Relaxed structures from a DFT study of these cases:
- a Si vacancy with added 4 H near the interface of SiO2 on the polar faces of 4H-SiC
- a Si vacancy near the interface of SiO2 on the polar faces of 4H-SiC

They can include metastable forms and reference structures, such as a clean host or a free molecule. Learned potentials proposed many of the starting structures, and made any amorphous part.

A periodic cell (C91H12O63Si119, charge +5, net moment 1 μB), relaxed in r2SCAN:
285
Lattice="11.0972 0 0 -0.4268 11.089 0 -0.8096 0.6209 25.9901" pbc="T T T"
C 4.056 4.622 0.507
C 4.929 1.626 0.64
C 3.148 7.609 0.576
C 10.851 0.101 0.74
C 7.96 1.024 0.725
C 0.96 5.282 0.705
C 6.153 6.85 0.679
C 8.277 9.013 0.688
C 2.316 10.551 0.744
C 1.889 2.372 0.753
C 10.014 3.031 0.764
C 7.03 3.875 0.767
C 9.182 6.046 0.797
C 0.182 8.276 0.788
C 5.301 9.804 0.768
Si 3.625 2.89 1.234
Si 2.75 5.849 1.158
Si 6.592 2.163 1.34
Si 5.737 5.12 1.285
Si 7.845 7.317 1.343
Si 4.864 8.074 1.303
Si 1.894 8.811 1.324
Si 7.028 10.309 1.261
Si 1.459 0.651 1.368
Si 0.6 3.561 1.373
Si 8.735 4.297 1.381
Si -0.227 6.586 1.433
Si 9.982 9.492 1.363
Si 4.031 11.033 1.35
Si 9.633 1.349 1.485
C 2.758 5.834 3.118
C 6.605 2.138 3.232
C 3.63 2.888 3.165
C 5.739 5.1 3.192
C 7.885 7.306 3.228
C 4.882 8.059 3.201
C 1.916 8.794 3.221
C 7.044 10.298 3.187
C 4.044 11.025 3.237
C 1.478 0.657 3.256
C 9.613 1.375 3.325
C 0.628 3.599 3.256
C 8.746 4.342 3.258
C -0.212 6.56 3.284
C 10.011 9.511 3.252
Si 3.195 1.168 3.848
Si 5.322 3.376 3.835
Si 2.352 4.117 3.81
Si 7.449 5.581 3.845
Si 4.46 6.331 3.811
Si 1.511 7.065 3.84
Si 6.597 8.56 3.822
Si 6.181 0.417 3.852
Si 0.222 1.885 3.911
Si 8.31 2.618 3.881
Si 10.456 4.831 3.882
Si 9.591 7.797 3.879
Si 3.617 9.297 3.852
Si 0.632 10.016 3.869
Si 8.737 10.739 3.888
C 2.365 4.12 5.737
C 4.478 6.334 5.731
C 1.518 7.066 5.748
C 6.611 8.554 5.738
C 6.192 0.407 5.76
C 3.204 1.165 5.765
C 0.221 1.889 5.799
C 8.318 2.619 5.774
C 5.337 3.371 5.751
C 10.464 4.84 5.773
C 7.465 5.584 5.751
C 9.607 7.797 5.774
C 3.63 9.295 5.762
C 0.644 10.019 5.78
C 8.746 10.743 5.782
Si 7.888 7.316 6.349
Si 1.504 0.66 6.394
Si 9.601 1.383 6.378
Si 6.61 2.127 6.372
Si 3.636 2.886 6.377
Si 0.665 3.621 6.371
Si 8.751 4.346 6.361
Si 5.754 5.102 6.353
Si 2.789 5.838 6.373
Si -0.188 6.569 6.357
Si 4.907 8.058 6.36
Si 1.933 8.789 6.382
Si 10.034 9.522 6.388
Si 7.039 10.267 6.384
Si 4.059 11.018 6.38
C 1.508 0.665 8.306
C 9.605 1.379 8.275
C 6.615 2.119 8.281
C 3.647 2.885 8.3
C 0.681 3.624 8.271
C 8.764 4.34 8.262
C 5.763 5.107 8.265
C 2.8 5.845 8.299
C -0.17 6.575 8.255
C 7.901 7.319 8.255
C 4.923 8.061 8.283
C 1.944 8.792 8.299
C 10.042 9.526 8.301
C 7.047 10.27 8.306
C 4.065 11.018 8.3
Si 10.08 3.093 8.84
Si 7.026 3.849 8.839
Si 9.212 6.091 8.798
Si 7.903 0.906 8.918
Si 4.914 1.651 8.933
Si 1.945 2.396 8.918
Si 4.069 4.608 8.916
Si 1.101 5.342 8.902
Si 6.198 6.828 8.875
Si 3.232 7.569 8.924
Si 0.236 8.295 8.893
Si 8.328 9.037 8.89
Si 5.338 9.784 8.913
Si 2.363 10.522 8.913
Si -0.631 11.258 8.902
C 10.106 3.077 10.723
C 7.026 3.844 10.722
C 9.231 6.085 10.668
C 1.951 2.407 10.85
C 6.222 6.835 10.83
C 0.238 8.293 10.817
C 8.328 9.02 10.85
C 5.34 9.799 10.843
C 2.361 10.531 10.823
C -0.635 11.261 10.828
C 7.908 0.902 10.881
C 4.915 1.66 10.891
C 4.087 4.621 10.859
C 1.121 5.343 10.85
C 3.261 7.588 10.878
Si 8.786 4.321 11.088
Si 7.953 7.257 11.26
Si 1.508 0.677 11.413
Si 9.624 1.414 11.436
Si 5.815 5.097 11.388
Si -0.187 6.551 11.369
Si 1.944 8.815 11.43
Si 10.053 9.534 11.383
Si 6.633 2.157 11.465
Si 3.639 2.912 11.5
Si 0.66 3.618 11.452
Si 2.834 5.867 11.476
Si 4.982 8.101 11.498
Si 7.027 10.254 11.468
Si 4.049 11.017 11.477
C 8.815 4.281 12.827
O 8.175 7.018 13.075
C 1.485 0.681 13.29
C 5.899 5.153 13.329
C -0.217 6.519 13.325
C 1.913 8.826 13.324
C 9.986 9.516 13.326
C 0.629 3.638 13.434
C 2.895 5.933 13.44
C 6.945 10.241 13.42
C 4.029 11.029 13.419
C 9.607 1.433 13.498
C 6.641 2.201 13.458
C 3.621 2.961 13.498
C 5.135 8.228 13.567
Si 9.624 7.75 13.692
Si 7.721 5.343 13.766
Si 8.39 2.856 13.904
Si 10.271 4.768 13.853
Si 4.69 6.44 13.911
Si 1.486 7.115 13.936
Si 0.64 10.057 13.928
Si 8.688 10.771 13.861
Si 6.14 0.461 14.012
Si 3.174 1.18 13.969
Si 0.267 1.89 14.017
Si 5.372 3.453 13.988
Si 2.31 4.237 14.084
Si 3.591 9.296 14.059
C 6.441 8.944 14.161
C 8.783 4.478 15.169
O 9.026 7.776 15.311
H 1.246 7.203 15.38
O 2.984 1.03 15.602
O 5.528 3.687 15.637
Si 7.565 8.814 15.634
O 0.615 10.253 15.582
O 8.43 10.332 15.595
O 0.458 1.71 15.687
O 2.01 4.553 15.697
O 5.07 6.291 15.704
O 3.286 9.031 15.676
O 5.611 11.411 15.672
H 9.28 7.128 15.99
Si 1.556 0.592 16.242
H 8.738 4.546 16.256
H 5.023 7.103 16.267
H 8.81 10.812 16.376
Si 5.253 4.859 16.675
H 10.363 1.737 17.023
Si 2.385 5.198 17.14
O 2.515 6.827 17.113
Si 3.023 8.366 17.132
Si 6.045 0.872 17.153
O 7.624 8.379 17.181
O 7.227 1.919 17.353
O 3.878 4.644 17.441
O 9.692 1.28 17.563
O 4.611 8.306 17.64
O 4.682 1.43 17.748
O 1.667 0.507 17.837
O 6.288 5.28 17.812
O 2.138 9.214 18.153
O 6.101 10.564 18.204
Si 8.516 2.106 18.329
O 1.491 4.667 18.362
O 8.79 3.679 18.546
O 8.747 6.406 18.617
Si 8.054 7.867 18.722
Si 5.424 9.011 18.836
H 6.669 11.011 18.907
Si 1.439 10.445 18.985
Si 4.437 2.185 19.193
O 2.908 2.617 19.274
O 5.447 3.404 19.393
Si 5.857 4.954 19.415
O 6.568 8.028 19.373
Si 8.682 5.011 19.506
O 8.971 8.856 19.549
O -0.017 10.154 19.542
O 8.084 1.238 19.644
Si 1.821 3.736 19.682
H 4.812 5.847 19.899
O 4.511 9.501 20.004
O 0.45 3 20.12
O 7.238 5.084 20.228
O 4.922 1.097 20.263
O 2.343 10.793 20.29
O 9.819 4.896 20.614
Si 9.956 9.665 20.583
Si 3.89 10.786 20.788
O 2.409 4.602 20.923
Si 8.582 1.094 21.232
O 9.108 10.877 21.233
Si -0.562 3.577 21.273
O 9.418 2.443 21.548
O 0.996 6.615 21.718
O -0.482 8.791 21.747
O 7.253 0.909 22.124
Si 1.605 5.2 22.222
O 4.464 10.656 22.268
O 0.365 4.136 22.485
Si 0.109 7.59 22.66
Si 5.588 11.522 23.1
O 9.912 6.747 23.171
O 2.46 5.502 23.551
O 5.205 1.587 23.825
O 1.079 8.033 23.886
O 8.825 4.432 24.082
O 4.075 3.7 24.199
O 3.903 8.159 24.225
O 9.729 1.997 24.254
O 5.052 5.979 24.291
O 6.656 8.239 24.256
O 2.404 10.132 24.318
O 8.709 10.347 24.306
O 6.173 10.653 24.296
O -0.003 11.217 24.304
O 2.603 1.589 24.354
Si 9.56 5.854 24.462
Si 3.656 5.17 24.614
Si 4.05 2.213 24.75
Si 2.402 8.561 24.696
Si 5.294 7.504 24.794
Si 7.318 9.648 24.824
Si 1.493 11.318 24.89
Si 9.629 11.604 24.86
Si 8.791 3.091 25.028
O 7.44 2.112 25.321
O -0.109 5.717 25.273
O 8.525 6.744 25.352
H 1.003 3.005 25.646
H 6.255 4.484 25.661
H -0.647 8.845 25.683
H 4.454 10.441 25.666

A periodic cell (C91H12O63Si119, charge +5, net moment 1 μB), relaxed in r2SCAN:
285
Lattice="11.0972 0 0 -0.4268 11.089 0 -0.8096 0.6209 25.9901" pbc="T T T"
C 4.049 4.63 0.497
C 4.919 1.634 0.639
C 3.149 7.621 0.583
C 10.845 0.107 0.74
C 7.954 1.034 0.717
C 0.955 5.29 0.697
C 6.151 6.858 0.679
C 8.277 9.018 0.695
C 2.309 10.559 0.744
C 1.88 2.38 0.751
C 10.006 3.039 0.76
C 7.022 3.883 0.762
C 9.181 6.051 0.788
C 0.18 8.285 0.788
C 5.294 9.812 0.772
Si 3.616 2.899 1.232
Si 2.747 5.86 1.156
Si 6.583 2.171 1.335
Si 5.73 5.128 1.282
Si 7.841 7.326 1.346
Si 4.863 8.084 1.309
Si 1.891 8.822 1.327
Si 7.022 10.317 1.258
Si 1.451 0.66 1.368
Si 0.592 3.569 1.371
Si 8.727 4.304 1.377
Si -0.231 6.598 1.432
Si 9.978 9.5 1.368
Si 4.023 11.042 1.351
Si 9.626 1.357 1.481
C 2.752 5.842 3.113
C 6.598 2.145 3.227
C 3.623 2.896 3.161
C 5.732 5.107 3.188
C 7.88 7.312 3.227
C 4.878 8.066 3.202
C 1.91 8.803 3.221
C 7.038 10.306 3.184
C 4.038 11.033 3.236
C 1.471 0.665 3.254
C 9.606 1.383 3.321
C 0.621 3.608 3.252
C 8.739 4.35 3.253
C -0.218 6.568 3.28
C 10.007 9.518 3.252
Si 3.188 1.177 3.847
Si 5.315 3.384 3.832
Si 2.345 4.125 3.808
Si 7.442 5.588 3.844
Si 4.453 6.339 3.81
Si 1.506 7.074 3.839
Si 6.592 8.568 3.822
Si 6.175 0.425 3.85
Si 0.214 1.893 3.909
Si 8.302 2.626 3.877
Si 10.448 4.839 3.879
Si 9.585 7.805 3.879
Si 3.611 9.305 3.852
Si 0.626 10.025 3.87
Si 8.731 10.747 3.886
C 5.329 3.379 5.746
C 2.358 4.128 5.732
C 7.457 5.592 5.747
C 4.47 6.342 5.728
C 1.511 7.073 5.744
C 6.604 8.562 5.735
C 6.185 0.414 5.756
C 3.197 1.172 5.761
C 0.213 1.897 5.794
C 8.311 2.626 5.768
C 10.457 4.848 5.768
C 9.6 7.804 5.771
C 3.623 9.302 5.76
C 0.636 10.027 5.778
C 8.739 10.751 5.779
Si 5.746 5.109 6.35
Si 7.881 7.324 6.348
Si 1.496 0.668 6.391
Si 9.594 1.391 6.375
Si 6.603 2.135 6.367
Si 3.628 2.894 6.373
Si 0.658 3.629 6.367
Si 8.743 4.354 6.357
Si 2.781 5.846 6.371
Si -0.195 6.576 6.355
Si 4.9 8.065 6.358
Si 1.926 8.796 6.379
Si 10.026 9.528 6.388
Si 7.032 10.275 6.382
Si 4.052 11.026 6.377
C -0.177 6.582 8.248
C 1.499 0.672 8.3
C 9.598 1.386 8.269
C 6.607 2.127 8.275
C 3.639 2.893 8.294
C 0.673 3.633 8.264
C 8.756 4.348 8.254
C 5.754 5.115 8.259
C 2.792 5.852 8.295
C 7.892 7.327 8.251
C 4.916 8.068 8.279
C 1.935 8.798 8.293
C 10.033 9.531 8.299
C 7.04 10.278 8.303
C 4.058 11.025 8.295
Si 10.073 3.101 8.832
Si 7.018 3.858 8.833
Si 9.205 6.099 8.794
Si 7.896 0.915 8.913
Si 4.907 1.658 8.925
Si 1.937 2.404 8.911
Si 4.061 4.616 8.912
Si 1.091 5.351 8.9
Si 6.19 6.834 8.874
Si 3.224 7.576 8.921
Si 0.228 8.301 8.891
Si 8.319 9.044 8.892
Si 5.332 9.789 8.908
Si 2.354 10.527 8.904
Si -0.64 11.264 8.898
C 10.098 3.086 10.71
C 7.016 3.854 10.714
C 9.222 6.092 10.657
C 1.942 2.413 10.841
C 1.11 5.354 10.842
C 6.213 6.841 10.824
C 0.23 8.297 10.81
C 5.335 9.804 10.839
C 2.35 10.534 10.812
C -0.645 11.265 10.821
C 7.902 0.915 10.877
C 4.908 1.666 10.884
C 4.078 4.628 10.854
C 3.252 7.595 10.874
C 8.317 9.026 10.853
Si 8.779 4.331 11.08
Si 7.945 7.257 11.27
Si 1.497 0.681 11.398
Si 9.623 1.427 11.432
Si 0.649 3.63 11.443
Si 5.805 5.105 11.388
Si -0.203 6.559 11.377
Si 1.933 8.819 11.426
Si 10.046 9.534 11.385
Si 6.626 2.172 11.451
Si 3.629 2.919 11.488
Si 2.821 5.874 11.472
Si 4.974 8.104 11.496
Si 7.02 10.268 11.461
Si 4.038 11.018 11.453
C 8.803 4.283 12.815
O 8.155 7.001 13.044
C 1.475 0.681 13.275
C 5.888 5.16 13.329
C -0.244 6.529 13.318
C 1.897 8.831 13.325
C 9.979 9.514 13.311
C 0.619 3.649 13.411
C 2.88 5.939 13.433
C 6.922 10.279 13.444
C 4.011 11.026 13.4
C 9.61 1.448 13.481
C 6.632 2.224 13.454
C 3.61 2.962 13.493
C 5.119 8.234 13.56
Si 10.256 4.778 13.85
Si 7.722 5.351 13.763
Si 9.582 7.743 13.768
Si 8.695 10.788 13.822
Si 6.116 0.498 13.931
Si 3.15 1.182 13.921
Si 8.396 2.869 13.909
Si 4.677 6.446 13.907
Si 1.456 7.114 13.928
Si 0.617 10.06 13.917
Si 0.273 1.907 14.008
Si 5.36 3.472 13.993
Si 2.292 4.242 14.067
Si 3.575 9.275 14.057
C 6.423 8.955 14.158
C 8.773 4.454 15.155
O 8.949 7.724 15.29
H 1.226 7.212 15.367
Si 7.687 8.733 15.487
O 8.451 10.353 15.537
O 3.063 0.944 15.594
O 0.56 1.753 15.649
O 5.503 3.694 15.647
O 0.585 10.275 15.581
O 5.683 0.505 15.719
O 2.007 4.521 15.681
O 5.04 6.299 15.703
O 3.296 9.019 15.696
H 4.666 0.581 15.77
Si 1.564 0.603 16.238
H 8.742 4.534 16.238
H 9.2 10.452 16.157
H 4.958 7.1 16.281
Si 5.225 4.874 16.682
Si 2.341 5.172 17.127
O 2.393 6.8 17.092
Si 2.966 8.311 17.134
O 7.529 1.602 17.231
O 7.827 8.678 17.239
Si 6.204 0.725 17.325
O 3.85 4.673 17.453
H 7.283 9.496 17.527
O 4.509 8.132 17.712
O 1.699 0.507 17.839
O 6.263 5.292 17.817
O 4.911 1.419 17.939
O 6.063 10.299 17.919
O 9.961 1.381 17.96
O 2.099 9.194 18.145
O 1.456 4.611 18.343
H -0.331 1.623 18.434
Si 8.581 2.085 18.409
O 8.67 3.703 18.475
O 8.78 6.416 18.566
Si 8.127 7.854 18.803
Si 5.392 8.994 18.765
Si 1.449 10.432 18.994
O 6.578 8.006 19.245
Si 4.5 2.225 19.319
O 2.955 2.629 19.254
Si 5.867 5.027 19.437
Si 8.681 5.013 19.45
O 5.461 3.478 19.502
O -0.02 10.186 19.558
Si 1.839 3.719 19.669
O 8.996 8.796 19.708
O 7.962 1.437 19.754
H 4.826 5.927 19.913
O 4.572 9.584 19.953
O 0.484 2.947 20.133
O 7.266 5.187 20.219
O 2.369 10.761 20.29
O 4.857 1.186 20.474
O 9.85 4.862 20.523
Si 9.974 9.72 20.645
Si 3.913 10.789 20.823
O 2.4 4.628 20.892
O 9.092 10.946 21.202
Si 8.542 1.155 21.263
Si -0.548 3.576 21.259
O 9.443 2.465 21.608
O 1.002 6.663 21.714
O -0.437 8.886 21.825
O 7.264 0.925 22.212
Si 1.608 5.236 22.195
O 4.506 10.571 22.29
O 0.367 4.178 22.457
Si 0.122 7.626 22.679
Si 5.58 11.498 23.129
O 9.92 6.77 23.165
O 2.473 5.511 23.524
O 5.156 1.551 23.826
O 1.089 8.027 23.918
O 8.825 4.446 24.078
O 4.082 3.704 24.197
O 3.906 8.173 24.232
O 9.729 2.007 24.266
O 5.052 5.989 24.286
O 6.661 8.243 24.256
O 2.401 10.147 24.319
O 8.7 10.354 24.306
O 6.157 10.656 24.35
O -0.014 11.215 24.305
O 2.571 1.611 24.361
Si 9.561 5.868 24.451
Si 3.657 5.176 24.602
Si 4.029 2.217 24.75
Si 2.41 8.578 24.709
Si 5.296 7.513 24.794
Si 7.317 9.651 24.834
Si 1.481 11.327 24.89
Si 9.62 11.61 24.862
Si 8.784 3.103 25.023
O 7.426 2.128 25.314
O -0.111 5.729 25.269
O 8.531 6.758 25.349
H 0.993 3.013 25.645
H 6.246 4.49 25.657
H -0.65 8.857 25.682
H 4.445 10.448 25.671

A periodic cell (C91H12O63Si119, charge +5, net moment 1 μB), relaxed in r2SCAN:
285
Lattice="11.0972 0 0 -0.4268 11.089 0 -0.8096 0.6209 25.9901" pbc="T T T"
C 4.061 4.625 0.499
C 4.926 1.625 0.632
C 3.16 7.619 0.601
C 10.846 0.104 0.746
C 7.953 1.032 0.724
C 0.967 5.296 0.713
C 6.153 6.857 0.687
C 8.276 9.016 0.701
C 2.31 10.553 0.746
C 1.883 2.375 0.752
C 10.008 3.041 0.764
C 7.029 3.883 0.77
C 9.177 6.057 0.809
C 0.179 8.281 0.795
C 5.298 9.808 0.776
Si 2.75 5.846 1.145
Si 3.622 2.89 1.219
Si 6.591 2.168 1.329
Si 5.738 5.123 1.28
Si 7.849 7.311 1.341
Si 4.87 8.077 1.311
Si 1.89 8.812 1.323
Si 7.029 10.313 1.253
Si 4.028 11.035 1.345
Si 1.454 0.655 1.362
Si 0.601 3.571 1.361
Si 8.734 4.307 1.375
Si -0.229 6.578 1.42
Si 9.982 9.492 1.363
Si 9.629 1.356 1.474
C 2.752 5.839 3.116
C 6.593 2.144 3.23
C 3.621 2.892 3.159
C 5.73 5.106 3.192
C 7.875 7.312 3.233
C 4.877 8.065 3.209
C 1.906 8.8 3.225
C 7.034 10.304 3.187
C 4.034 11.031 3.236
C 1.467 0.662 3.255
C 9.601 1.381 3.321
C 0.618 3.605 3.253
C 8.736 4.348 3.259
C -0.221 6.566 3.284
C 10.002 9.516 3.256
Si 6.172 0.423 3.84
Si 3.184 1.174 3.836
Si 5.312 3.381 3.823
Si 2.341 4.122 3.797
Si 7.44 5.587 3.836
Si 4.45 6.335 3.801
Si 1.5 7.066 3.828
Si 6.592 8.565 3.815
Si 3.607 9.301 3.842
Si 0.21 1.891 3.899
Si 8.299 2.625 3.868
Si 10.446 4.838 3.871
Si 9.583 7.798 3.869
Si 0.62 10.02 3.861
Si 8.727 10.745 3.878
C 5.32 3.377 5.747
C 2.349 4.125 5.732
C 4.461 6.339 5.729
C 1.502 7.07 5.745
C 6.596 8.56 5.738
C 6.176 0.413 5.756
C 3.187 1.171 5.76
C 0.204 1.895 5.794
C 8.303 2.625 5.769
C 10.448 4.846 5.77
C 7.449 5.59 5.75
C 9.591 7.802 5.773
C 3.613 9.3 5.76
C 0.627 10.025 5.779
C 8.73 10.75 5.779
Si 8.735 4.353 6.348
Si 5.737 5.108 6.338
Si -0.205 6.574 6.346
Si 7.872 7.323 6.339
Si 4.891 8.063 6.343
Si 1.485 0.667 6.379
Si 9.583 1.39 6.365
Si 6.594 2.134 6.356
Si 3.618 2.893 6.361
Si 0.647 3.627 6.358
Si 2.771 5.843 6.358
Si 1.914 8.793 6.366
Si 10.015 9.527 6.377
Si 7.022 10.274 6.37
Si 4.041 11.025 6.362
C 1.483 0.672 8.3
C 9.583 1.386 8.27
C 6.595 2.127 8.275
C 3.624 2.892 8.293
C 0.657 3.631 8.266
C 8.743 4.348 8.259
C 5.74 5.114 8.259
C 2.775 5.848 8.294
C -0.193 6.58 8.252
C 7.878 7.327 8.255
C 4.9 8.065 8.276
C 1.919 8.796 8.293
C 10.018 9.532 8.3
C 7.025 10.277 8.302
C 4.042 11.024 8.292
Si 10.056 3.1 8.83
Si 7.005 3.859 8.825
Si 9.189 6.098 8.791
Si 7.883 0.913 8.904
Si 4.892 1.659 8.907
Si 1.92 2.404 8.9
Si 4.046 4.615 8.9
Si 1.074 5.348 8.894
Si 6.175 6.833 8.858
Si 3.206 7.571 8.899
Si 0.209 8.3 8.882
Si 8.305 9.045 8.883
Si 5.316 9.789 8.887
Si 2.336 10.528 8.888
Si -0.657 11.264 8.891
C 10.076 3.083 10.717
C 6.999 3.857 10.712
C 9.201 6.095 10.663
C 1.922 2.415 10.84
C 6.192 6.841 10.829
C 0.204 8.298 10.813
C 5.309 9.803 10.831
C 2.327 10.535 10.808
C -0.666 11.266 10.824
C 7.882 0.908 10.878
C 4.89 1.668 10.876
C 4.06 4.629 10.852
C 1.087 5.351 10.854
C 3.228 7.587 10.867
C 8.296 9.03 10.858
Si 8.76 4.332 11.079
Si 7.926 7.263 11.267
Si 1.472 0.687 11.384
Si 9.599 1.423 11.44
Si 6.611 2.172 11.433
Si 0.625 3.624 11.443
Si 5.786 5.103 11.382
Si -0.227 6.56 11.377
Si 4.944 8.099 11.44
Si 1.909 8.813 11.393
Si 10.022 9.54 11.388
Si 6.994 10.263 11.45
Si 4.015 11.025 11.42
Si 3.611 2.92 11.47
Si 2.8 5.866 11.467
C 8.782 4.296 12.818
O 8.111 7.034 13.057
C 1.451 0.689 13.277
C 5.869 5.164 13.329
C -0.273 6.535 13.331
C 1.885 8.82 13.304
C 9.959 9.526 13.324
C 6.619 2.221 13.428
C 0.595 3.64 13.433
C 2.863 5.936 13.443
C 6.89 10.253 13.433
C 3.987 11.042 13.39
C 9.578 1.444 13.489
C 3.595 2.967 13.474
C 5.103 8.243 13.646
Si 7.702 5.363 13.771
Si 9.551 7.756 13.78
Si 6.102 0.511 13.92
Si 3.126 1.206 13.905
Si 8.375 2.875 13.905
Si 10.231 4.781 13.86
Si 4.659 6.426 13.945
Si 1.432 7.099 13.925
Si 0.597 10.062 13.862
Si 8.665 10.789 13.934
Si 0.23 1.893 14.012
Si 5.347 3.465 13.975
Si 3.563 9.299 13.951
Si 2.276 4.23 14.068
C 6.398 8.984 14.163
C 8.745 4.457 15.162
O 8.895 7.738 15.285
H 1.229 7.207 15.373
O 8.46 10.403 15.548
O 3.054 1.014 15.589
O 5.499 3.652 15.626
O 0.792 10.206 15.559
O 5.679 0.561 15.682
O 0.497 1.657 15.683
O 2.002 4.469 15.691
O 5.011 6.241 15.727
Si 7.823 8.902 15.663
H 2.055 9.482 15.716
H 4.674 0.684 15.75
O 3.011 9.067 15.775
H 8.707 4.537 16.246
Si 1.6 0.595 16.265
H 4.974 7.042 16.317
Si 5.229 4.803 16.692
O 2.424 6.702 17.131
H 10.46 1.822 17.182
Si 2.347 5.063 17.158
Si 6.208 0.783 17.305
O 7.481 1.73 17.254
Si 2.946 8.201 17.279
O 8.328 8.839 17.404
O 3.857 4.567 17.461
O 4.543 8.167 17.587
H 8.73 9.715 17.563
O 6.272 5.226 17.814
O 6.054 10.345 17.794
O 1.343 11.485 17.839
O 9.99 1.441 17.935
O 4.893 1.476 17.893
O 2.042 9.061 18.248
Si 8.611 2.123 18.403
O 1.451 4.519 18.36
O 8.703 3.742 18.5
O 8.856 6.455 18.635
Si 5.482 9.05 18.627
Si 8.23 7.904 18.889
O 6.627 7.988 19.025
Si 1.437 10.371 19.058
Si 4.506 2.208 19.324
O 2.951 2.58 19.316
Si 5.888 5.007 19.45
Si 8.721 5.039 19.492
O 5.456 3.466 19.563
O -0.043 10.134 19.59
O 8.086 1.387 19.735
Si 1.83 3.67 19.731
H 4.849 5.934 19.881
O 4.632 9.539 19.851
O 8.944 8.784 19.974
O 0.486 2.932 20.228
O 7.283 5.204 20.223
O 2.409 10.678 20.309
O 4.907 1.111 20.406
O 9.881 4.888 20.568
Si 10.008 9.742 20.779
Si 3.98 10.715 20.78
O 2.404 4.633 20.903
Si 8.584 1.179 21.291
Si -0.543 3.596 21.323
O 9.185 11.01 21.31
O 9.401 2.531 21.654
O 1.025 6.674 21.743
O -0.345 8.934 21.93
O 7.269 0.925 22.181
Si 1.627 5.244 22.221
O 4.583 10.503 22.239
O 0.382 4.2 22.51
Si 0.153 7.618 22.739
Si 5.598 11.478 23.11
O 9.932 6.778 23.182
O 2.513 5.508 23.53
O 5.121 1.512 23.77
O 1.113 7.986 23.982
O 8.831 4.446 24.075
O 4.118 3.694 24.198
O 3.921 8.174 24.244
O 9.726 2.004 24.271
O 5.075 5.987 24.293
O 6.661 8.253 24.253
O 2.401 10.139 24.316
O 8.71 10.348 24.311
O 6.178 10.67 24.348
O -0.011 11.217 24.306
O 2.571 1.61 24.363
Si 9.567 5.868 24.472
Si 3.687 5.165 24.613
Si 4.039 2.203 24.739
Si 2.431 8.576 24.739
Si 5.309 7.511 24.806
Si 7.325 9.649 24.843
Si 1.484 11.323 24.893
Si 9.624 11.609 24.869
Si 8.781 3.107 25.026
O 7.417 2.139 25.311
O -0.102 5.688 25.267
O 8.52 6.752 25.347
H 0.995 3.006 25.646
H 6.253 4.494 25.664
H -0.652 8.856 25.689
H 4.449 10.441 25.674
